DFT results

Calculations on Pt4SiGe3 (Pm) (+3% biaxial strain in the (001) plane) with r2SCAN meta-GGA yield a lattice constant a of 5.919 Å, a lattice constant b of 3.785 Å, a lattice constant c of 5.923 Å, a density of 12.85 g/cm³, a mean distance to the nearest neighbour of 2.466 Å and a shortest distance from Pt to its first shell of neighbours of 2.393 Å.